Simulation summary

Q: What does MACE-MPA-0 (machine-learned potential) give for a neutral Fe vacancy (V_Fe) (site 1 of 2) in hexagonal FeNi2 (P-62m) (27-atom supercell, Fe-rich conditions)?
A: The E_f is 1.44 eV.

Task: estimate the SevenNet-0 (machine-learned potential) result for orthorhombic ordered Sr0.5Ca0.5Cu2O3 (Pmm2).
Answer: bulk modulus K 75 GPa

Q: What does PET-OMat-S (machine-learned potential) give for tetragonal Mg2P2Pt5 (P4/mmm)?
A: The C11 is 228.4 GPa, the C12 is 101.3 GPa, the C13 is 139.1 GPa, the C33 is 223.8 GPa and the C44 is 67.55 GPa.

Task: estimate the HSE06 result for CaFeCoC2 (I-4m2).
Answer: N(E) within ~0.2 eV of E_F 0.199 states/eV per atom

Q: What does LDA give for orthorhombic CoCuMgO3 (Pmn21)?
A: The N(E) within ~0.4 eV of E_F is 0.857 states/eV per atom and the highest spin moment of any atom is 1.981 μ_B.

Task: estimate the rVV10 result for a nanosheet of rhombohedral PbTe2Zn (R3m) (1-layer) (remark: doubtful).
Answer: ionization potential (IP) 5.67 eV

Task: estimate the MACE-MPA-0 (machine-learned potential) result for KRb2SnPbCl8 (P-1).
Answer: Debye temperature derived from elastic moduli 132.8 K

Q: What does PBEsol give for the (010) surface of KGeF2Cl (P21/m) (8.8 Å film)?
A: The ionization potential (IP) is 5.87 eV.

Q: What does PBEsol give for rhombohedral BaCuZn2 (R-3m)?
A: The N(E) within ~0.2 eV of E_F is 0.658 states/eV per atom, the average v_F is 5.067 10⁵ m/s, the Hill-averaged shear modulus G_H is 16.35 GPa, the Young's modulus (Voigt–Reuss–Hill average) is 44.05 GPa, the C11 is 105.1 GPa and the C12 is 39.08 GPa.

Task: estimate the MS-PBEl result for a substitutional Y impurity (Y_Pd) in cubic palladium (Fm-3m) (1 of 27 replaced).
Answer: N(E) within ~0.4 eV of E_F 1.463 states/eV per atom

Task: estimate the HSE06 result for CsCl-type AlOs (110) (d_slab = 12.7 Å).
Answer: work function 4.92 eV

Q: What does HSE06+D3 give for a nanosheet of orthorhombic ordered MoS0.5Se1.5 (Pmc21) (N = 2 layers)?
A: The computed E_g^dir is 1.789 eV.

Task: estimate the HSE06 result for a slab model of the (101) surface of CaCoSb2 (film thickness ~8 Å, plane indexed on the ordered lattice).
Answer: N(E) within ~0.2 eV of E_F 0.261 states/eV per atom and near-E_F spin polarization 37.75 %

Q: What does r²SCAN give for the (110) surface of ScAuCuGa (F-43m) (8.9 Å film)?
A: The work function is 4.04 eV.

Task: estimate the r²SCAN result for the (110) surface of NaO2 (Pa-3) (7.7 Å film).
Answer: average nearest-neighbor distance 1.658 Å, geometric slab thickness excluding atomic radii 4.834 Å and minimum nearest-neighbour distance 1.345 Å

Task: estimate the LDA result for Ca substituting for Pd in δ-Pd2Al3 (P-3m1) (1 in 18).
Answer: N(E) within ~0.4 eV of E_F 0.257 states/eV per atom